Crystal  Symmetry  System  Method  Remark  Substitution energy E_sub [eV]
CaV2O5  P2_1/m, monoclinic  Cl at the O position (next to 3 V), 1 of 20 replaced  DFT (PBEsol)  doubtful: it relaxed to a cell whose proportions differ from the given one's by over 8%  4.10
Pb3Sn2S4Se  C2, monoclinic  Bi at the Pb position (site 3 of 3), 1 of 15 replaced  DFT-LDA  doubtful: it includes the strain energy of another functional's geometry  1.00
Hf3CSb  Cmcm, orthorhombic  O at the C position, 1 of 6 replaced  r2SCAN+D3(BJ)-ATM  -  -2.51
hexagonal Co3N  -  As at the N position, 1 of 6 replaced  r2SCAN+rVV10  doubtful: it includes the strain energy of another functional's geometry  1.70
Mg6Pd2Cu  P-3m1, trigonal  Au at the Cu position, 1 of 4 replaced  optB86b-vdW  doubtful: it includes the strain energy of another functional's geometry  -1.10
CdI2-type SiS2  -  Mn at the Si position, 1 of 9 replaced  DFT-LDA  doubtful: it includes the strain energy of another functional's geometry  0.35
ordered Sn0.75Ge0.25O2  Pmmm, orthorhombic  F at the O position (site 4 of 4), 1 of 16 replaced  PBEsol+D3(BJ)  doubtful: it includes the strain energy of another functional's geometry  0.01
In3B2P2As3  Cm, monoclinic  Si at the As position (next to 1 B), 1 of 9 replaced  MACE-MPA-0 (machine-learned potential)  -  0.76
Sc6Se2S3  C2/m, monoclinic  Cl at the S position (site 2 of 2), 1 of 9 replaced  SevenNet-l3i5 (machine-learned potential)  -  1.56
La6Sn2NO  Fm-3m, cubic  Bi at the Sn position, 1 of 8 replaced  r2SCAN+SOC  -  0.12
tetragonal NiCr2O4  -  Al at the Ni position, 1 of 4 replaced  BEEF-vdW  doubtful: it includes the strain energy of another functional's geometry  -6.49
Ti2IrPdCu2Al2  P-4m2, tetragonal  Li at the Pd position, 1 of 4 replaced  r2SCAN meta-GGA  -  1.91